Within DFT (r2SCAN), Al1 B1 N3 Sc1 (P3m1) is found to have a formation energy per atom of -1.08 eV/atom.

Al4 Mo1 (Immm) was studied in DFT (PBEsol), where its formation energy per atom equals 0.15 eV/atom.

Within PBE+U, BaCr3Mn4O12 (R-3) is found to have a formation energy per atom of -2.09 eV/atom.

Within DFT (PBE), cubic pyrochlore Cd2Re2O7 (remark: doubtful: it includes the strain energy of another functional's geometry) is found to have a formation energy per atom of -1.33 eV/atom.

Within DFT (PBE), Ga3 P1 Sb2 (P3m1) is found to have a formation energy per atom of -0.18 eV/atom.

tantalum pentoxide (Ta2O5) (Pmmn) was studied in LAK (remark: doubtful: it includes the strain energy of another functional's geometry), where its formation energy per atom equals -3.21 eV/atom. In experiments on Ta2O5 (phase not stated), the formation enthalpy is -2091.6 kJ/mol (298 K).

Within DFT (PBE), Au6 In1 Sn1 (P4/mmm) is found to have a formation energy per atom of -0.06 eV/atom.

Within DFT (PBEsol), B1 Ga1 Sb2 (P3m1) is found to have a formation energy per atom of 0.31 eV/atom.